Computed values

Formula & Symmetry & System & Functional & Remark & Result & expt. \\
\hline
NaCu6O8 & Fm-3m & (110) surface & r2SCAN & - & electron work function 5.77 eV & - \\
KZnP & P63/mmc & - & r2SCAN & - & heat of formation -0.59 eV atom⁻¹ & - \\
Cu$_8$As & I4/mmm & (301) surface & RPBE & on (301), next to Cu & RPBE activation energy for O$_2$* dissociation 0.13 eV; DFT-RPBE energy of side-by-side O$_2$ dissociation products -2.70 eV & - \\
half-Heusler SnAuMg & - & - & r2SCAN & - & elastic shear modulus 32 GPa; E 85 GPa & - \\
Mg$_7$Ba$_2$ & R$\bar{3}$m & - & r2SCAN & - & B$_0$ 26 GPa & - \\
TaZr$_2$C$_2$ & C2/m & - & r2SCAN & - & ρ 8.73 g/cm3; decomposition energy (negative if stable) 94 meV atom⁻¹; cohesive energy 7.68 eV atom⁻¹; D(E$_F$) 0.44 per eV per atom & - \\
ordered SbTe$_{0.5}$S$_{2.5}$ & Pmmn & (120) surface & r2SCAN+rVV10 & perhaps lowered by a distortion & surface energy σ 0.26 J m⁻² & - \\
SnCdAg$_2$Se$_3$S & Cm & - & r2SCAN+rVV10 & - & ρ 5.58 g/cm3; decomposition energy (negative if stable) 18 meV atom⁻¹; cohesive energy 3.18 eV atom⁻¹ & - \\
In$_{15}$AuAs$_{16}$ & I$\bar{4}$3m & - & r2SCAN+rVV10 & - & heat of formation -0.29 eV atom⁻¹ & - \\
tetragonal double perovskite GaSr$_2$SbO$_6$ & - & (001) surface & r2SCAN+rVV10 & from the mean of two faces 2.2 eV apart; about 2.0 eV more on a face of like energy & CBM depth below vacuum (semi-local functional) 2.94 eV; semilocal IP 5.28 eV & - \\
Ni$_7$HgC$_{32}$O$_{32}$ & R3 & - & r2SCAN+rVV10 & - & net spin moment 0.00 Bohr magnetons per atom & - \\
HfSc$_7$B$_{16}$ & P6/mmm & - & r2SCAN & - & heat of formation -0.93 eV atom⁻¹ & - \\
ZnGa3ON3 & P1 & - & the study of doping limits (r2SCAN, against HSE06's band edges) & - & n-type pinning energy below the CBM 0.12 eV; p-type Fermi level limit above E$_v$ 2.17 eV & - \\
V$_3$C & C222$_1$ & - & r2SCAN & - & net spin moment 0.00 Bohr magnetons per atom & - \\
Sn$_2$Nb$_3$Ti$_3$ & R32 & (10$\bar{1}$1) surface & BEEF-vdW, on RPBE's structures & - & ΔE$_{ads}$ of H* (DFT, BEEF-vdW) -0.99 eV; BEEF-vdW adsorption energy of OH -2.32 eV; BEEF-vdW adsorption energy difference E$_{ads}$(H) − E$_{ads}$(OH) 1.33 eV & - \\
Pd$_5$Hf & Cmmm & (010) surface & r2SCAN+rVV10 & - & surface energy σ 1.79 J m⁻² & - \\
hafnon (HfSiO$_4$) & - & - & r2SCAN, for its lowest face & - & surface energy 1.17 J m⁻²; ionisation potential (IP) of the facet 7.78 eV & - \\
ordered MgTe$_{0.5}$Se$_{0.5}$ & R3m & $\mathrm{Si_{Te}}$ center & r2SCAN+rVV10, against HSE06's band edges & - & donor ionisation energy (E$_C$ − E$_D$) 2.03 eV; acceptor level position above E$_v$ 1.72 eV; deepest defect level measured from the nearest band edge 0.91 eV & - \\
NaNbSe2 & P63/mmc & - & r2SCAN+rVV10 & - & ρ 5.64 g/cm3; decomposition energy (negative if stable) -41 meV atom⁻¹; cohesive energy 4.53 eV atom⁻¹ & - \\
beta-FeMoO4 & C2/m & - & r2SCAN+U & - & ρ 4.33 g/cm3; decomposition energy (negative if stable) 19 meV atom⁻¹ & density = 4.368 g/cm³ (β (MnMoO4 type, monoclinic), X-ray density) \\
Dy$_3$SiS$_2$ & Immm & (001) surface & r2SCAN & - & surface energy σ 1.06 J m⁻² & - \\
hexagonal close-packed La & - & (0001) surface & r2SCAN & - & electron work function 3.24 eV & La (phase not stated): work function = 3.3 eV (thermionic) \\
half-Heusler NiScSb & - & (111) surface, spin polarization neglected & r2SCAN & may be polar & surface energy σ 1.75 J m⁻² & - \\
Nb$_2$B$_3$ & Cmcm & (170) surface & r2SCAN & - & surface energy σ 2.67 J m⁻² & - \\
CuHgInTe3 & Cm & (010) surface & r2SCAN+rVV10 & - & VBM depth below vacuum 4.87 eV & - \\
SiSeS & P2$_1$/c & - & G0W0 with spin-orbit coupling & - & calculated energy gap 4.45 eV & - \\
Li2NbOF5 & Cm & - & r2SCAN+rVV10, without spin-orbit coupling, over all directions & - & electron effective mass m* 11.60 mₑ & - \\
Te$_2$Se & P6$_3$mc & - & rev-vdW-DF2 & - & net spin moment 0.00 Bohr magnetons per atom & - \\
geikielite (MgTiO3) & R-3 & - & the study of doping limits (r2SCAN, against HSE06's band edges) & - & n-type pinning energy below the CBM 0.32 eV; p-type Fermi level limit above E$_v$ 2.06 eV & - \\
InNiHo$_2$ & Cmcm & - & r2SCAN & 4f moments left out & net spin moment 0.00 Bohr magnetons per atom & - \\
NiIr3O6 & P2/m & - & r2SCAN & - & B$_0$ 235 GPa & - \\
MgZr3N & Cmcm & (010) surface & r2SCAN & - & surface energy σ 1.26 J m⁻² & - \\